First-principles data

[PET-OMat-S (machine-learned potential)] Fe2CoNi (P4/mmm), +1% uniaxial strain along [001]: elastic strain energy = 0.397 meV per atom, uniaxial stress σ (positive in tension) = 1.062 GPa
[rigid-ion Morse (force field)] orthorhombic O4SiSn (Pmn2_1), -1.2% biaxial strain in the (001) plane: elastic strain energy = 3.649 meV per atom, avg. in-plane stress (+ = tension) = -4.894 GPa
[PBE] hexagonal lanthanum sesquioxide, -2.4% biaxial strain in the (0001) plane: elastic strain energy = 14.55 meV per atom, avg. in-plane stress (+ = tension) = -5.957 GPa
[PET-OMat-S (machine-learned potential)] tetragonal dimagnesium titanate, -1.5% biaxial strain in the (001) plane: elastic strain energy = 2.988 meV per atom, avg. in-plane stress (+ = tension) = -2.984 GPa
[PBE] rhombohedral AlGa2InO6 (R3), +2% biaxial strain in the (0001) plane: elastic strain energy = 10.11 meV per atom, avg. in-plane stress (+ = tension) = 7.909 GPa
[PET-MAD-S 1.6 (machine-learned potential)] hexagonal La2Mg17 (P6_3/mmc), -2% biaxial strain in the (11-20) plane: elastic strain energy = 5.936 meV per atom, avg. in-plane stress (+ = tension) = -1.996 GPa
[PBEsol] rhombohedral O8SiSn3 (R-3), +1% biaxial strain in the (0001) plane, other dimensions held: elastic strain energy = 3.269 meV per atom, avg. in-plane stress (+ = tension) = 5.591 GPa
[GFN1-xTB (tight binding)] Sn7Si (P3m1), -0.75% biaxial strain in the (0001) plane: elastic strain energy = 1.388 meV per atom, avg. in-plane stress (+ = tension) = -0.811 GPa
[PBEsol] wurtzite BAs (P63mc), +2.4% biaxial strain in the (0001) plane, other dimensions held: elastic strain energy = 17.88 meV per atom, avg. in-plane stress (+ = tension) = 8.368 GPa
[PW91] cubic barium zirconium oxide (Pm-3m), +2.4% biaxial strain in the (110) plane: elastic strain energy = 15.09 meV per atom, avg. in-plane stress (+ = tension) = 6.552 GPa
[GFN1-xTB (tight binding)] orthorhombic Ge4PbSi2Sn (Fmm2), -4.5% biaxial strain in the (001) plane, other dimensions held: elastic strain energy = 54.21 meV per atom, avg. in-plane stress (+ = tension) = -7.942 GPa
[MACE-MPA-0 (machine-learned potential)] tetragonal Ba2CuHgO4 (P4/mmm), +1.5% uniaxial strain along [100], other dimensions held: elastic strain energy = 1.615 meV per atom, uniaxial stress σ (positive in tension) = 1.786 GPa
[PBE] tetragonal Co4FePt3 (I4/mmm), +3% biaxial strain in the (001) plane (remark: doubtful): elastic strain energy = 16.97 meV per atom
[PBEsol] tetragonal BiLiS2 (P4/mmm), +2.25% biaxial strain in the (001) plane, other dimensions held: elastic strain energy = 10.25 meV per atom, avg. in-plane stress (+ = tension) = 3.237 GPa
[PBEsol] InGaP2 (Cm), +1% biaxial strain in the (001) plane: elastic strain energy = 1.723 meV per atom, avg. in-plane stress (+ = tension) = 1.271 GPa
[PBEsol] rhombohedral AsIn4P3 (R3m), -1% biaxial strain in the (0001) plane: elastic strain energy = 2.231 meV per atom, avg. in-plane stress (+ = tension) = -1.369 GPa
[EAM (force field)] orthorhombic Al5Ti3 (Pmmm), +2% uniaxial strain along [100], other dimensions held: elastic strain energy = 3.730 meV per atom, uniaxial stress σ (positive in tension) = 3.472 GPa
[PBE+D4] trigonal Ga3InN4 (P3m1), -3% uniaxial strain along [0001]: elastic strain energy = 10.61 meV per atom, uniaxial stress σ (positive in tension) = -8.859 GPa
[MACE-MPA-0+D3(BJ) (machine-learned potential)] Sc4In2GaAlN8 (Cm), +4.5% uniaxial strain along [010], other dimensions held: elastic strain energy = 25.27 meV per atom, uniaxial stress σ (positive in tension) = 15.47 GPa
[PET-OMat-S (machine-learned potential)] C40 VSi2 (P6422), -1.5% biaxial strain in the (10-10) plane: elastic strain energy = 8.233 meV per atom, avg. in-plane stress (+ = tension) = -6.968 GPa
[PET-OMat-S (machine-learned potential)] rhombohedral S4Sn3Te4Ti (R3m), -1.6% biaxial strain in the (0001) plane: elastic strain energy = 1.856 meV per atom, avg. in-plane stress (+ = tension) = -0.652 GPa
[SevenNet-l3i5+D3(BJ) (machine-learned potential)] monoclinic Cu2In2SSe3 (C2), +1.6% uniaxial strain along [010]: elastic strain energy = 0.583 meV per atom, uniaxial stress σ (positive in tension) = 0.517 GPa
[MS2] BiBrInP, ultrathin sheet, +4% biaxial strain in its plane: elastic strain energy = 18.06 meV per atom, mean normal membrane stress (tension positive) = 2.041 N/m
[GFN1-xTB (tight binding)] WTi3C4 (R-3m), +2% biaxial strain in the (0001) plane: elastic strain energy = 11.53 meV per atom, avg. in-plane stress (+ = tension) = 9.346 GPa